Computed values

cobalt disilicide in Fm-3m, argon dopant on a silicon site; PBEsol (remark: not checked against measurements); formation energy relative to that of Ar's most stable site (extreme Co-rich limit, where a native defect costs no energy) 0.06 eV; formation energy relative to that of Ar's most stable site (extreme Si-rich limit, where a native defect costs no energy) 1.34 eV; formation energy relative to that of Ar's most stable site (chemical potentials midway between their two extremes) 0.70 eV